DFT results

We ran HSE06 hybrid DFT on the (101) surface of Ge5Te4Se in C2/m (ending in Ge5Te4Se over Ge5Te4Se, from the bulk band edges) and found that its electron affinity is 3.75 eV.
We ran HSE06 hybrid DFT on the (10-11) facet of KTe3O6F in R-3, #148 (terminated by O over Te2O2F, from the bulk band edges) and found that its electron affinity is 3.16 eV.
We ran r2SCAN+rVV10 on the (010) facet of Ba3Si2As4 in C2/c, #15 (terminated by Ba over Ba and 2 As, from the bulk band edges) and found that its electron affinity is 2.37 eV.
We ran r2SCAN meta-GGA on the (110) surface of Hf3SiO8 in P-43m (ending in 2 O over 2 Hf, from the bulk band edges) and found that its electron affinity is 2.29 eV.
We ran HSE06 hybrid DFT on the (100) facet of KF·2H2O in Pmc2_1, #26 (terminated by 0.5 F (out of FH2O) over H, from the bulk band edges) and found that its electron affinity is 0.99 eV.
We ran HSE06 hybrid DFT on the (001) facet of Al7BN8 in Cm, #8 (terminated by AlBN2 over Al2N2, from the bulk band edges) and found that its electron affinity is 1.91 eV.
When the (001) surface of YRhO3 in Pnma (ending in 2 O over O, from the bulk band edges) is calculated with r2SCAN meta-GGA, the electron affinity is 3.65 eV.
When the (10-14) facet of MnHfO3 in R-3, #148 (terminated by O over 2 O, from the bulk band edges) is calculated with HSE06 hybrid DFT, the electron affinity is 1.92 eV.
We ran r2SCAN meta-GGA on the (010) facet of Al5O3N3 in Pmm2, #25 (terminated by AlN over AlN and O, from the bulk band edges) and found that its electron affinity is 1.95 eV.
We ran r2SCAN meta-GGA on the (110) surface of antifluorite Mg2Ge in Fm-3m (ending in half a plane of Mg2Ge over Mg2Ge, from the bulk band edges) and found that its electron affinity is 3.36 eV.
We ran r2SCAN meta-GGA on the (100) surface of RbH2PO2 in Pnma (ending in H over RbPO2, from the bulk band edges) and found that its electron affinity is 0.34 eV.
We ran HSE06 hybrid DFT on the (11-1) facet of Sn2OF5 in C2/m, #12 (terminated by F over SnO, from the bulk band edges) and found that its electron affinity is 5.77 eV.
When the (100) facet of WSb2O6 in P-1, #2 (terminated by Sb over O and O, from the bulk band edges) is calculated with HSE06 hybrid DFT, the electron affinity is 3.91 eV.
When the (001) facet of AgMg2GaS4 in I-42m, #121 (terminated by a half layer of Mg over 2 S, from the bulk band edges) is calculated with r2SCAN meta-GGA, the electron affinity is 4.70 eV.
When the (101) facet of Ba3In2P4 in C2/c, #15 (terminated by In over P, from the bulk band edges) is calculated with HSE06 hybrid DFT, the electron affinity is 1.96 eV.
When HfO2 (phase not stated) is measured, the electron affinity is 2.5 eV. We ran r2SCAN meta-GGA on the (010) facet of orthorhombic-I hafnium oxide in Pbca, #61 (terminated by O over Hf, O and O, from the bulk band edges) and found that its electron affinity is 3.06 eV.
When the (100) facet of iridium pentafluoride in C2/c, #15 (terminated by F over F and IrF, from the bulk band edges) is calculated with HSE06 hybrid DFT, the electron affinity is 8.03 eV.
We ran r2SCAN+U on the (11-20) surface of RbNiCl3 in P63/mmc (ending in Cl over RbNiCl, from the bulk band edges) and found that its electron affinity is 3.88 eV.
We ran r2SCAN meta-GGA on the (100) surface of BaCu2O2 in I41/amd (ending in half a plane of Cu over BaCuO2, from the bulk band edges) and found that its electron affinity is 1.87 eV.
When the (101) facet of BaBAsS4 in Pnma, #62 (terminated by S over 2 S, from the bulk band edges) is calculated with r2SCAN+rVV10, the electron affinity is 3.42 eV.
When the (001) facet of ordered ZnSnSb0.5As1.5 in C2, #5 (terminated by a half layer of Sb over Zn, from the bulk band edges) is calculated with HSE06 hybrid DFT, the electron affinity is 4.14 eV.
We ran HSE06 hybrid DFT on the (110) facet of AgCrSnS4 in Imma, #74 (terminated by a half layer of Ag over S, from the bulk band edges) and found that its electron affinity is 4.83 eV.
We ran HSE06 hybrid DFT on the (10-10) facet of gallium iodate in P6_3, #173 (terminated by O over O, I and O, from the bulk band edges) and found that its electron affinity is 4.40 eV.
When the (100) facet of TlBi2Cl7 in P-1, #2 (terminated by Cl over Tl and Cl, from the bulk band edges) is calculated with HSE06 hybrid DFT, the electron affinity is 3.30 eV.
We ran r2SCAN+rVV10 on the (0001) surface of 2H-TaSe2 in P63/mmc (ending in Se over Ta, from the bulk band edges) and found that its electron affinity is 5.53 eV.
We ran r2SCAN+U on the (001) surface of ScCrO3 in Pnma (ending in 2 O over O, from the bulk band edges) and found that its electron affinity is 2.69 eV.
When the (201) facet of C16H12CoN6S2 in C2/c, #15 (terminated by H over S (out of C2HNS), H (out of C2HNS), C (out of CH), C2H, H (out of CHN), a half layer of H2N2, CN (out of CHN), C, H (out of CH), C, H, C2NS (out of C2HNS), Co, C2HN (out of C2HNS) and C, from the bulk band edges) is calculated with r2SCAN+rVV10, the electron affinity is 3.78 eV.
We ran HSE06 hybrid DFT on the (001) facet of strontium yttrium oxide in Cmcm, #63 (terminated by SrO over O, from the bulk band edges) and found that its electron affinity is 0.75 eV.
When the (101) facet of TiSn2O6 in P4_2/mnm, #136 (terminated by O over SnO, from the bulk band edges) is calculated with r2SCAN meta-GGA, the electron affinity is 5.11 eV.
We ran r2SCAN meta-GGA on the (001) surface of Sc2GeS4 in Pnma (ending in S over Ge, from the bulk band edges) and found that its electron affinity is 4.52 eV.
When the (111) facet of cubic iron disulfide (terminated by 3 S over S, from the bulk band edges) is calculated with r2SCAN meta-GGA, the electron affinity is 5.63 eV.
When the (100) facet of AgHg2BS4 in Pmn2_1, #31 (terminated by S over Hg, from the bulk band edges) is calculated with r2SCAN meta-GGA, the electron affinity is 4.94 eV.